Calculated properties

* (010) TiCoNi2Al2 surface [Cmmm, orthorhombic], 12.4 Å film: optPBE-vdW work function 4.9 eV
* AgCu4Al2, film, in (100) orientation,, about 8 Å thick (on the ordered crystal's own axes), with Ir for the outermost Ag: HISS work function 4.4 eV
* Ta2C (ditantalum carbide) [P-31m, trigonal], (10-10) facet, 12.4 Å film: GGA-PBEsol work function 3.6 eV
* MgScNi, film, in (001) orientation,, about 8 Å thick (on the ordered crystal's own axes), with Cd for the outermost Mg: HSE06 work function 3.6 eV
* Hf6InN [R-3], (11-20) surface, 8.4 Å film: r²SCAN work function 3.7 eV
* La5P4As [Immm], (001) surface, 10.6 Å film: r²SCAN work function 3.3 eV
* NbTe2 [P63/mmc], sheet, 3 layers: HISS work function 4.8 eV
* (11-20) Ba2MgAu6Si surface [R-3m, rhombohedral], 10.1 Å film: GGA-PBEsol work function 4.0 eV
* (11-20) Sc2SnN surface [P6_3/mmc, hexagonal], 8.2 Å film: r²SCAN work function 3.2 eV
* MgInAl [P4/nmm], (100) surface, 6.2 Å film: r²SCAN (remark: doubtful) work function 3.9 eV
* (010) ScPd6Ga2 surface [C2/m, monoclinic], 9.0 Å film: r²SCAN work function 4.5 eV
* (111) Cu3Sn surface [Pm-3m, cubic], 6.6 Å film: rMS-RPBEl (remark: doubtful) work function 4.4 eV
* (110) Sr3Cu2In4 surface [C2/m, monoclinic], 17.2 Å film: r²SCAN (remark: doubtful: the cells may differ in a second way, such as a distortion that only some of them made, so their differences needn't come from the stated change) work function 3.2 eV
* Hf5MnRh4 [P4/mmm], (101) surface, 9.4 Å film: HSEsol work function 3.7 eV
* IrNi4Zn5 [P4/mmm], (110) surface, 8.3 Å film: BEEF-vdW work function 4.9 eV
* Mg3Y3Ir2Au, film, in (10-10) orientation,, about 13 Å thick (on the ordered crystal's own axes), with Sc for the outermost Y: HSE06 work function 3.2 eV